{"compound": "hydroxylated α-Al2O3(0001) surface with 15.3 bridging OH groups per nm²", "system": "Al atom (bonded to 3 Cl, and to 3 O of the surface) of intact adsorbed Al2Cl6, surface coverage 0.73 nm⁻²", "method": "r2SCAN on r2SCAN+rVV10 geometries", "remark": "partly dissociated, with a bond stretched by over 18%", "ground-state partial charge on Al from Bader analysis [e]": 2.47, "final-state partial charge on Al from Bader analysis, including the charge of the core hole [e]": 2.69, "core-hole-induced increase in the adsorbate's Bader electron count (overestimates CT)": 0.28}
{"compound": "HfF4(100) with one added HfF4 unit", "system": "reaction Hf* + 4 F* + 3 SiI4(g) → HfFI3(g) + 3 SiFI3(g) at the added Hf atom (originally bonded to 6 F), 1.52 nm² cell", "method": "HSE06-D3(BJ)//r2SCAN+rVV10", "remark": "r2SCAN+rVV10 missed its lab check on which materials etch", "overall reaction energy, normalised to the number of atoms removed [eV]": 1.22}
{"compound": "amorphous gallium-zinc oxide (1:2 Ga:Zn)", "system": "O atom (bonded to 1 Ga and 3 Zn; 2.62 Å from the defect) at interstitial H (charge -1; as H on metal; nearest metals Zn at 1.6 Å, Zn at 2.0 Å, Zn at 2.7 Å, Zn at 2.9 Å and Zn at 3.0 Å)", "method": "DFT (r2SCAN)", "remark": "such values missed their lab check; a learned potential made the glass; usually not the lowest form at this charge; includes a lasting rearrangement of the glass", "¹⁷O quadrupole coupling C_Q (eQV_zz/h) [MHz]": -2.43, "EFG asymmetry parameter η": 0.88}
{"compound": "CoSi2(111) without adsorbates, its outer trilayer consisting of one Co plane between two Si planes", "system": "Hf atom (bonded to 4 I, and to Co and 3 Si of the surface) of intact adsorbed HfI4, surface coverage 0.91 nm⁻²", "method": "PBEsol ΔSCF on r2SCAN+rVV10 geometries", "remark": "not checked against measurements; at best metastable, as a reacted form is lower; less sure for a transition metal in a compound", "XPS chemical shift of Hf 4f7/2 vs. Hf bonded to 4 I in HfI4(g) (adsorbate-free surface work function added) [eV]": -2.10}